compound	symmetry	system	functional	remark	result
Ge(111), with one H on each top Ge atom, after replacing 7.2 H per nm² by I	-	removal of one surface atom as GeI4(g), 1.25 nm² cell	rev-vdW-DF2//r2SCAN+rVV10	not checked against measurements; an upper bound	ΔE$_{rem}$ (minimum over sites found, any ligands supplied by the surface) 3.56 eV
Cl-adsorbed Ag(111) (θ = 3.5 Cl/nm², initially adsorbate-free surface)	-	reaction 1/2 Cl2(g) → Cl(surface), 0.86 nm² supercell	r2SCAN+rVV10	this method missed its lab check	mean energy of reaction for building up this coverage from zero -2.03 eV; average ΔE of reaction over the coverage range from 1.2 per nm² to the present coverage -2.03 eV
α-stannous oxide	-	Ga replacing Sn (Ga$_\text{Sn}$)	r2SCAN+rVV10 with HSE06 band edges	this method missed its lab check	most positive stable charge 0.00 e; lower limit of the stable charge states -1 e
Cl-covered InP(110) at a coverage of 5.4 Cl atoms/nm², starting from the clean surface	-	removal of one surface atom as InCl3(g), 1.47 nm² supercell	RPBE//r2SCAN+rVV10	not checked against measurements; a rebuilt layer, which a real surface needn't reach; an upper bound	ΔE$_{rem}$ (minimum over sites found, any ligands supplied by the surface) 1.59 eV
Cu at the Σ3 (111) symmetric tilt boundary about [1-10] in bcc Mo	-	sitting substitutionally on Mo positions, solute excess counted as 5.82 solute atoms per nm²	PBEsol + Landauer transport	the same calculation in r2SCAN missed its lab check on pure metals' clean boundaries; may not be converged	excess specific resistance relative to the clean boundary -0.154 fΩ m²; RA product 0.618 fΩ m²; mean electron reflectance 43.6 %; Landauer conductance per unit cross-sectional area 0.7051 ×10¹⁵ S/m²
elementary reaction Ti(CH$_{3}$CH(CH$_{2}$)CH$_{3}$)F$_{3}$* → TiF$_{3}$* + CH$_{3}$CH(CH$_{2}$)CH$_{3}$* on the Al termination of Al$_{3}$Ti(110)	-	-	harmonic transition-state theory on RPBE//rev-vdW-DF2	the saddle has no imaginary mode on a rigid slab; the program warned about an electronic state	log10 of the forward rate constant in s⁻¹ at 200 °C 4.7; log10 of the forward rate constant in s⁻¹ at 300 °C 6.2; log10 of the forward rate constant in s⁻¹ at 400 °C 7.2; log10 of the reverse rate coefficient in s⁻¹ per surface site at 300 °C, for unit coverages of the reacting species 8.0
hydrogenated amorphous silicon carbonitride (a-SiCN:H, 39 at.% H, Si$_{36}$N$_{22}$C$_{28}$H$_{54}$ cell)	-	reaction Si-H + CH3OH → Si-OCH3 + H2 of one molecule with one Si-H bond, single typical site, bond length 1.5 Å, target Si coordination: 1 H, 1 N, 2 C, leaving H coordination: 1 Si	r2SCAN on r2SCAN+rVV10 geometries	the same calculation in r2SCAN+rVV10 missed its lab check on reaction energies; the glass is a bond-switching model	E(reacted glass) + E(gas-phase by-product) − E(pristine glass) − E(gas-phase reactant) -0.87 eV
clean m-HfO$_{2}$(-111)	-	reaction Hf* + 4 Htfac(g) → Hf vacancy holding 4 H + Hf(tfac)4(g) (tfac = trifluoroacetylacetonate) at a top Hf atom (originally bonded to 6 O), 1.31 nm² supercell	RPBE//r2SCAN+rVV10	r2SCAN+rVV10 missed its lab check on which materials etch	overall energy of reaction per atom etched -1.06 eV
Ir(111)-(2×2) with 0.25 ML of O in fcc sites	-	Pt atom (bonded to 8 C) of intact adsorbed Pt(MeCp)Me3, surface coverage 0.98 nm⁻²	r2SCAN ΔSCF on r2SCAN+rVV10 geometries	its lab check passed, but had no case like this; its calibration, in a metal, may not carry over; less sure for a transition metal in a compound	Pt 4f7/2 BE (vs. E$_{F}$, one-point calibration to experiment) 73.42 eV
Si	Fd-3m	in tension along [100], other stresses relaxed	DFT (r2SCAN)	-	dilatation at 15% applied strain in tension 8.7 %; dilatation at 17.5% applied strain in tension 10.5 %; dilatation at 20% applied strain in tension 12.4 %; dilatation at 22.5% applied strain in tension 14.2 %; dilatation at 25% applied strain in tension 15.7 %; dilatation at 27.5% applied strain in tension 16.2 %
amorphous WO$_{3}$ surface bearing 4.1 OH groups per square nanometer, a model of the native oxide on W metal	-	reaction Hf(NMe2)4 → HfC8H24N4(H2)* (in which the surface's O-H bond parts, with what it took from the surface in brackets; Hf(NMe2)4 = tetrakis(dimethylamido)hafnium) at a full inhibitor layer of (dimethylamino)trimethylsilane (bound by SiMe3(NMe2) + H* → SiC3H9* + C2H7N; 2.7 per nm²), surface cell area 1.46 nm²	optB88-vdW//r2SCAN+rVV10	not checked against measurements; one patch of a glass that a learned potential made	ΔE, separated reactants → adsorbed products 1.14 eV
cubic diamond (carbon)	-	substitutional Al (Al$_\text{C}$), defect charge +1, spin moment 2 μ$_{B}$, concentration 1·10²⁰ cm⁻³, RTA solution at T = 300 K, neglecting scattering by free electrons and holes	HSE06 (partly with r2SCAN force constants) + T-matrix and Boltzmann transport	the same calculation in r2SCAN missed its lab check on dopants that give free carriers; leaves out scattering by the defect's spin or reorientation; rough, as its spin state depends on the k-points	vibrational frequency below which modes carry 50% of the phonon heat flux 5.3 THz; MFP at the 50% point of the phonon thermal conductivity accumulation function 2200 nm